Crystal  Case  Method  Remark  Result
Ag at the Σ7 (21-30)[0001] symmetric tilt grain boundary in hcp Ru  solute in place of Ru, solute density per area 1.64 nm⁻²  PBEsol + Landauer transport  the same calculation in r2SCAN missed its lab check on pure metals' clean boundaries; may not be converged  specific resistance added to the clean boundary's 0.156 fΩ m²; specific resistance 0.735 fΩ m²; mean electron reflection probability 51.8 %; Landauer conductance per area 0.7040 ×10¹⁵ S/m²
Ni on the Al site at the Σ3 (111)[1-10] symmetric tilt grain boundary of CsCl-type NiAl  solute coverage 7.04 atoms/nm²  r2SCAN + Landauer transport  this method missed its lab check on pure metals' clean boundaries; may not be converged  specific resistance added to the clean boundary's 0.56 fΩ m²; specific resistance 1.26 fΩ m²; mean electron reflection probability 57.6 %; Landauer conductance per area 0.4575 ×10¹⁵ S/m²
bcc Mo with interstitial O at its asymmetric 48.9° Σ51 grain boundary (1 -4 0)/(-10 -2 7)  MLIP stability rank 36/121 (rank 1 most stable), solute coverage 0.81 atoms/nm²  LAK + Landauer transport  the same calculation in r2SCAN missed its lab check on pure metals' clean boundaries  specific resistance added to the clean boundary's 0.056 fΩ m²; specific resistance 1.12 fΩ m²; mean electron reflection probability (incident from the (1 -4 0) grain) 57.7 %; mean electron reflection probability (incident from the (-10 -2 7) grain) 55.7 %; Landauer conductance per area 0.5056 ×10¹⁵ S/m²
Ru at the Σ3 (112)[1-10] symmetric tilt grain boundary in fcc Cu  substituting for Cu, 6.39 solute atoms per nm²  LAK + Landauer transport  the same calculation in r2SCAN missed its lab check on pure metals' clean boundaries; may not be converged  specific resistance added to the clean boundary's 0.389 fΩ m²; specific resistance 0.498 fΩ m²; mean electron reflection probability 35.9 %; Landauer conductance per area 0.7214 ×10¹⁵ S/m²
interstitial F at the Σ3 (111)[1-10] symmetric tilt grain boundary in CsCl-type RuAl  1.62 solute atoms per nm²  LAK + Landauer transport  the same calculation in r2SCAN missed its lab check on pure metals' clean boundaries; may not be converged  specific resistance added to the clean boundary's -0.22 fΩ m²; specific resistance 1.30 fΩ m²; mean electron reflection probability 64.4 %; Landauer conductance per area 0.4935 ×10¹⁵ S/m²
aluminum at the symmetric [1-10] tilt boundary Σ3 (112) of fcc rhodium  solute in place of Rh, solute density per area 5.65 nm⁻²  LAK + Landauer transport  the same calculation in r2SCAN missed its lab check on pure metals' clean boundaries; may not be converged  specific resistance added to the clean boundary's 0.234 fΩ m²; specific resistance 0.582 fΩ m²; mean electron reflection probability 57.6 %; Landauer conductance per area 0.9901 ×10¹⁵ S/m²
(101) twin grain boundary in MnP-type NiSi decorated with interstitial C atoms  solute coverage 0.99 atoms/nm²  LAK + Landauer transport  the same calculation in r2SCAN missed its lab check on pure metals' clean boundaries; a lower structure may exist; may not be converged  specific resistance added to the clean boundary's -0.36 fΩ m²; specific resistance 1.39 fΩ m²; mean electron reflection probability 46.2 %; Landauer conductance per area 0.3322 ×10¹⁵ S/m²